First-principles data

Formula	Space group	System	Theory	Remark	Result
α-MoSi2	-	r2SCAN structure	DFT (PBEsol)	-	Sharvin conductance per unit area through the (001) plane 0.139 ×10¹⁵ S/m²; Sharvin conductance per unit area through the (100) plane 0.117 ×10¹⁵ S/m²; Sharvin conductance per unit area through the (110) plane 0.121 ×10¹⁵ S/m²; Sharvin conductance per unit area through the (101) plane 0.139 ×10¹⁵ S/m²; Sharvin conductance per unit area through the (111) plane 0.133 ×10¹⁵ S/m²
ZrGe2	Cmcm	r2SCAN structure, axes c < a < b	LAK	-	Sharvin conductance per unit area through the (001) plane 0.374 ×10¹⁵ S/m²; Sharvin conductance per unit area through the (100) plane 0.348 ×10¹⁵ S/m²; Sharvin conductance per unit area through the (010) plane 0.173 ×10¹⁵ S/m²; Sharvin conductance per unit area through the (110) plane 0.341 ×10¹⁵ S/m²; Sharvin conductance per unit area through the (101) plane 0.344 ×10¹⁵ S/m²; Sharvin conductance per unit area through the (011) plane 0.367 ×10¹⁵ S/m²
Pt2ZrIn	Fm-3m	r2SCAN structure	DFT (PBEsol)	the lattice has imaginary phonons at 295 K in one or more functionals	Sharvin conductance per unit area through the (001) plane 0.684 ×10¹⁵ S/m²; Sharvin conductance per unit area through the (110) plane 0.745 ×10¹⁵ S/m²; Sharvin conductance per unit area through the (111) plane 0.800 ×10¹⁵ S/m²
CsHgBr3	Pm-3m	r2SCAN structure	LAK	without dispersion, so weakly bound layers or chains may lie too far apart; its Fermi surface is small, so slight doping could change this greatly	Sharvin conductance per unit area through the (001) plane 0.0296 ×10¹⁵ S/m²; Sharvin conductance per unit area through the (110) plane 0.0331 ×10¹⁵ S/m²; Sharvin conductance per unit area through the (111) plane 0.0335 ×10¹⁵ S/m²
HfOsSi	P-62m	-	DFT (PBEsol)	not checked against measurements; the lattice has imaginary phonons at 295 K in one or more functionals	Sharvin conductance per unit area through the (0001) plane 0.825 ×10¹⁵ S/m²; Sharvin conductance per unit area through the (10-10) plane 0.271 ×10¹⁵ S/m²; Sharvin conductance per unit area through the (11-20) plane 0.268 ×10¹⁵ S/m²; Sharvin conductance per unit area through the (10-11) plane 0.724 ×10¹⁵ S/m²; ⟨G/A⟩ in the ballistic limit, averaged over all plane normals 0.523 ×10¹⁵ S/m²
AgO	P42/mmc	r2SCAN structure	LAK	-	Sharvin conductance per unit area through the (001) plane 0.505 ×10¹⁵ S/m²; Sharvin conductance per unit area through the (100) plane 0.340 ×10¹⁵ S/m²; Sharvin conductance per unit area through the (110) plane 0.354 ×10¹⁵ S/m²; Sharvin conductance per unit area through the (101) plane 0.419 ×10¹⁵ S/m²; Sharvin conductance per unit area through the (111) plane 0.401 ×10¹⁵ S/m²
half-Heusler MgPdSb	F-43m	-	DFT (r2SCAN)	not checked against measurements	Sharvin conductance per unit area through the (001) plane 0.653 ×10¹⁵ S/m²; Sharvin conductance per unit area through the (110) plane 0.640 ×10¹⁵ S/m²; Sharvin conductance per unit area through the (111) plane 0.674 ×10¹⁵ S/m²; ⟨G/A⟩ in the ballistic limit, averaged over all plane normals 0.657 ×10¹⁵ S/m²
In	I4/mmm	-	LAK	not checked against measurements	Sharvin conductance per unit area through the (001) plane 1.10 ×10¹⁵ S/m²; Sharvin conductance per unit area through the (100) plane 0.966 ×10¹⁵ S/m²; Sharvin conductance per unit area through the (110) plane 1.04 ×10¹⁵ S/m²; Sharvin conductance per unit area through the (101) plane 1.02 ×10¹⁵ S/m²; Sharvin conductance per unit area through the (111) plane 1.03 ×10¹⁵ S/m²; ⟨G/A⟩ in the ballistic limit, averaged over all plane normals 1.03 ×10¹⁵ S/m²
YNi2Si2	I4/mmm	-	hybrid DFT (HSE06)	not checked against measurements	Sharvin conductance per unit area through the (001) plane 0.831 ×10¹⁵ S/m²; Sharvin conductance per unit area through the (100) plane 0.664 ×10¹⁵ S/m²; Sharvin conductance per unit area through the (110) plane 0.635 ×10¹⁵ S/m²; Sharvin conductance per unit area through the (101) plane 0.715 ×10¹⁵ S/m²; Sharvin conductance per unit area through the (111) plane 0.665 ×10¹⁵ S/m²; ⟨G/A⟩ in the ballistic limit, averaged over all plane normals 0.735 ×10¹⁵ S/m²
Ti6Ge5	Ibam	r2SCAN structure, axes c < a < b	DFT (PBEsol)	-	Sharvin conductance per unit area through the (001) plane 0.461 ×10¹⁵ S/m²; Sharvin conductance per unit area through the (100) plane 0.307 ×10¹⁵ S/m²; Sharvin conductance per unit area through the (010) plane 0.209 ×10¹⁵ S/m²; Sharvin conductance per unit area through the (110) plane 0.295 ×10¹⁵ S/m²; Sharvin conductance per unit area through the (101) plane 0.427 ×10¹⁵ S/m²; Sharvin conductance per unit area through the (011) plane 0.449 ×10¹⁵ S/m²
LuAl	Pbcm	r2SCAN structure, axes c < a < b	LAK	-	Sharvin conductance per unit area through the (111) plane 0.337 ×10¹⁵ S/m²
LuPb3	Pm-3m	r2SCAN structure	DFT (r2SCAN)	-	Sharvin conductance per unit area through the (001) plane 0.764 ×10¹⁵ S/m²; Sharvin conductance per unit area through the (110) plane 0.744 ×10¹⁵ S/m²; Sharvin conductance per unit area through the (111) plane 0.742 ×10¹⁵ S/m²